Simulation summary

an O vacancy with added 2 H near the interface of amorphous HfO2 on amorphous InGaZn4O7, 1.8 Å into the amorphous HfO2 from interface 1 / HSE06 (remark: one site in one model; the defect moves or rebonds away from this site; a lower structure may be missing; the passivant doesn't stay bonded at the defect; not checked against measurements) / binding energy of 2 H relative to free atoms (positive = bound), with the Fermi level at the valence band maximum of amorphous InGaZn₄O₇ 10.07 eV / passivation energy gain relative to 2 free H atoms (positive = bound), for a midgap Fermi level in a-InGaZn₄O₇ 7.59 eV / energy required to remove 2 H as free atoms, with EF at the CBM of amorphous InGaZn₄O₇ 5.12 eV
clean Si(100)-p(2×2) with buckled dimers, Cl atom (in Cl2Nb; bonded to Nb; one of 2 alike) of reacted NbCl5 (split into Cl2Nb (on Si) and 3 × Cl (on Si)), areal coverage of 0.85 per square nanometer / PBEsol ΔSCF on r²SCAN+rVV10 geometries (remark: not checked against measurements; other products may be lower; less sure, as electrons probably drifted into a level that the hole pulls down) / chemical shift ΔEb of the Cl 2p3/2 photoelectron line against its mean position for the different Nb-bonded Cl atoms in NbCl₅ vapour -2.05 eV
polycrystalline fluorite NiSi2 interconnect line with a 1 nm nonconducting liner, aspect ratio 2, 295 K, diffuse walls, grain length = line width / PBEsol + a Boltzmann-Landauer line model (remark: not checked against measurements; some of the line model's inputs missed their lab checks; the grain boundaries' resistance may not be converged) / line resistance per unit length at 8 nm trench width 8910 Ω/μm / line resistance per unit length at 10 nm trench width 4150 Ω/μm / line resistance per unit length at 15 nm trench width 1140 Ω/μm / line resistance per unit length at 20 nm trench width 485 Ω/μm / line resistance per unit length at 50 nm trench width 41.0 Ω/μm / line resistance per unit length at 12 nm trench width 2290 Ω/μm
GaEt3 adsorbed on hydroxylated α-Al2O3(0001), with 15.3 bridging OH per nm², coverage 0.73 per nm², intact / r²SCAN+rVV10 / d_min(Ga_ads-O_surf) 2.13 angstrom / largest Δd(Ga-C) on adsorption 0.042 angstrom
dissociation of adsorbed HCO into adsorbed CO and H on Rh(111) / optB88-vdW//rev-vdW-DF2 (remark: the same calculation in rev-vdW-DF2 missed its lab check) / forward activation barrier from the adsorbed reactant 0.39 eV
initially bare Ge(100), with buckled dimers (p(2×2)), after adsorbing 7.8 H per nm², 1.28 nm² cell / RPBE//r²SCAN+rVV10 (remark: a rebuilt layer, which a real surface needn't reach; r2SCAN+rVV10 missed its lab check on level shifts) / vacuum level shift relative to the unmodified surface, referenced to the electrostatic potential deep in the slab -0.08 eV
w-AlN with 25% Y on the cation sublattice, ordered as complete columns parallel to c, variable-cell relaxation to zero stress, Al₃₆Y₁₂N₄₈ supercell / r²SCAN / static dielectric constant perpendicular to c at fixed strain 10.12 / static dielectric constant along c at fixed strain 11.94
α-cristobalite SiO2(101) with 4.9 single silanols per nm², reaction O-ZrCl3* + NH3 → O-ZrCl2(NH2)* + HCl (co-reactant's ligand exchange; following O-H* + ZrCl4 → O-ZrCl3* + HCl; the grafted Zr is bonded to one O and one OH of the surface), 1.63 nm² cell / transition-state theory on rev-vdW-DF2//r²SCAN+rVV10 (remark: r2SCAN+rVV10 missed its lab check on barriers; the products lie above the transition state) / log rate (base 10, s⁻¹ per free site) with the gas at 1 Torr as the initial state, at 200 °C -3.3 / log rate (base 10, s⁻¹ per free site) with the gas at 1 Torr as the initial state, at 300 °C -2.3 / log rate (base 10, s⁻¹ per free site) with the gas at 1 Torr as the initial state, at 400 °C -1.5 / log10 of the surface reaction rate constant in s⁻¹, starting from the adsorbed state, at 100 °C -7.8 / log10 of the surface reaction rate constant in s⁻¹, starting from the adsorbed state, at 200 °C -3.3 / log10 of the surface reaction rate constant in s⁻¹, starting from the adsorbed state, at 300 °C -0.4
cubic rocksalt (B1) ZnO with lithium and gallium substituting 4.17% and 4.17% of the cations, respectively, σ = 0, single SQS configuration, Zn₄₄Li₂Ga₂O₄₈ / HSE06 on r²SCAN+rVV10 geometries (remark: this method missed its lab check) / theoretical bandgap energy (counting any defect levels) 2.84 eV
bare TiN(100) vs. amorphous SiO₂ (4.1 OH nm⁻²), initial uptake of (2,4-dimethylpentadienyl)(ethylcyclopentadienyl)ruthenium after the inhibitor bis(dimethylamino)dimethylsilane (100 Pa; a layer with a one-molecule gap in each cell wherever it stays), gas-phase precursor at a pressure of 10 Pa / transition-state theory on r²SCAN+rVV10 (no better than guessing on published processes) (remark: this method missed its lab check on sticking probabilities; first steps on ideal surfaces, not a film's selectivity; one patch of a glass that a learned potential made; the limits are for a further step that takes 1 s or no time; the slab has a lower form; this approach missed its lab check on selectivity; uptake on SiO2 is rough; uptake on TiN(100) is rough) / lower limit of log10(uptake rate on TiN(100) / uptake rate on SiO₂) at 350 °C 0.2 / upper limit of the common logarithm of the ratio of the uptake rate on the (100) surface of TiN to that on SiO₂ at 350 °C 4.0
fluorite-type CoSi₂ / LAK (remark: not checked against measurements) / ρ₀λ figure of merit in the constant-mean-free-path approximation 9.40 ×10⁻¹⁶ Ω m²
β-Ga2O3 (C2/m), Zn on Ga's site, charge 0, spin 1/2, on the Ga site with 4 O at a mean 1.84 Å, about Cs symmetry, nucleus: Ga with 6 O at 1.93 to 2.14 Å, 4.7 Å from the atom with the most spin, mean of 2 alike / PBEsol on HSE06 geometries (remark: the isotropic part lacks core polarization) / isotropic hyperfine parameter a(⁶⁹Ga) -4.88 MHz / b(⁶⁹Ga) (axial hf term, A∥ = a + 2b) 0.38 MHz
polar orthorhombic (Pca21) Hf0.5Zr0.5O2 with Cd on 6.25% of the cation sites and compensating vacancies on 3.12% of the O sites, stress-free, one quasi-random Hf15Zr15Cd2O62 cell, single domain, axis 1 the long one and 3 along the polarization as counted from fluorite / LDA (remark: not checked against measurements) / piezoelectric tensor component e33 -1.29 C/m² / piezoelectric tensor component e31 -0.70 C/m² / piezoelectric tensor component e32 -1.42 C/m² / piezoelectric tensor component e15 -0.01 C/m² / piezoelectric tensor component e24 0.64 C/m²
Y₂Al₃Si₂ (No. 12), r2SCAN-relaxed structure, b < c < a / r²SCAN + spin-orbit coupling + Boltzmann transport with a constant mean free path (remark: the same calculation in r2SCAN missed its lab check) / direction-averaged ordinary low-field Hall coefficient RH at 295 K (negative for electrons) 4.88 ×10⁻¹⁰ m³/C
reaction 9/4 RhSi(s) + SiH3Cl(g) → 3/4 Rh3Si4(s) + 1/4 SiCl4(g) + 3/2 H2(g) / r²SCAN+rVV10//rev-vdW-DF2 (remark: not checked against measurements) / reaction energy from total electronic energies -0.24 eV / ΔrG at 200 °C, pi = 1 bar for every gas -0.56 eV / ΔrG at 300 °C, pi = 1 bar for every gas -0.62 eV / ΔrG at 400 °C, pi = 1 bar for every gas -0.68 eV
4H-SiC, Ca_Si, 4H polytype, quasicubic silicon site, -2 charge state, defect density 1 × 10²⁰ cm⁻³, without phonon-electron scattering, orientational average / PBEsol (partly with r²SCAN force constants) + T-matrix and Boltzmann transport (remark: the same calculation in r2SCAN missed its lab check on dopants that give free carriers; the defect's scattering is probably a little low; from a small supercell, whose images affect the defect strongly) / κL (300 K, boundary MFP 20 nm) 24.4 W m⁻¹ K⁻¹ / κL (300 K, boundary MFP 100 nm) 50.9 W m⁻¹ K⁻¹ / κL (300 K, boundary MFP 1000 nm) 86.0 W m⁻¹ K⁻¹
monoclinic P21/c HfO₂ with 12.5% cation-site Gd doping and 3.12% of O sites vacant for charge compensation, film constrained in plane to the (001) net of the polar phase, biaxially strained by 0%, own lowest-energy orientation, alloy modeled by one Hf₂₈Gd₄O₆₂ SQS / LDA (remark: not checked against measurements) / ⟨ε^S⟩, static relative permittivity 17.2 / static εzz at fixed strain, z along the film normal, the long axis along z and the twofold axis normal to z 15.0 / ⟨ε∞⟩ 4.89 / smallest principal static relative permittivity, strain-clamped 14.8 / intermediate principal static dielectric constant at constant strain 18.1 / highest principal component of the static clamped-strain permittivity 18.9
α-AlF₃(112̄0) slab, reaction Al* + 3 F* + NH3(g) → Al vacancy + AlF3(NH3)(g) at a top Al atom (originally bonded to 5 F), A = 1.39 nm² per surface cell / rev-vdW-DF2//r²SCAN+rVV10 (remark: not checked against measurements) / net reaction energy per atom removed 1.82 eV
amorphous InGaZnO₄, O atom (bonded to 1 In, 1 Ga and 1 Zn; 2.87 Å from the defect) at an O vacancy (charge 0; the missing O was bonded to 1 Ga and 2 Zn; nearest metals Ga at 1.5 Å, Zn at 1.5 Å, Zn at 2.2 Å, Ga at 3.2 Å and Ga at 3.6 Å) / r²SCAN (remark: not checked against measurements; a learned potential made the glass; with the core hole its sign may differ) / ΔEB(O 1s, initial state) with respect to the pristine-film O average -0.06 eV / initial-state O 1s core-level shift (CLS) from the same atom's binding energy in the pristine structure 0.28 eV
Ti–I pair (neutral atoms, isolated), lowest state found, impact parameter b = 0, vs. Ecm / scalar-relativistic CCSD(T) (remark: not checked against measurements) / turning-point distance for a collision energy of 30 eV 1.458 angstrom / turning-point distance for a collision energy of 100 eV 1.149 angstrom / turning-point distance for a collision energy of 300 eV 0.873 angstrom / turning-point distance for a collision energy of 1000 eV 0.614 angstrom / turning-point distance for a collision energy of 3000 eV 0.4283 angstrom
gas-phase reaction AsI2 → AsI + I / a collision-limit estimate on PBE0-D3(BJ) (remark: not checked against measurements) / log10 of an upper bound on the high-pressure rate constant in s⁻¹ at 200 °C -6.6 / log10 of an upper bound on the high-pressure rate constant in s⁻¹ at 300 °C -2.7 / log10 of an upper bound on the high-pressure rate constant in s⁻¹ at 400 °C 0.0
layer of Zn adatoms on the (110) surface of W, lateral cell area: 1.14 nm² / r²SCAN+rVV10//rev-vdW-DF2 (remark: not checked against measurements; at best metastable in rev-vdW-DF2; lies above a mixture of thinner and denser layers in rev-vdW-DF2) / average chemisorption or physisorption energy per adsorbate at 14.9 per nm², negative if bound -2.28 eV
Au adatom on suspended graphene with a double vacancy in which 4 of the edge carbons are substituted by O, at its final position after adsorption / r²SCAN+rVV10 (remark: this method missed its lab check) / out-of-plane distance from the centre plane of the sheet 2.35 angstrom
Ti₂AlC (No. 194), Hᵢ, other low-energy H position, 3 Al + 2 Ti coordination, distance to nearest ideal Al site 1.76 Å / r²SCAN / energy quantum of the softest of the three localised hydrogen vibrations with the host held fixed 79 meV / H vibrational energy ħω (middle of three modes, frozen host lattice) 105 meV / vibrational quantum hν of H in a rigid host (stiffest of three modes) 105 meV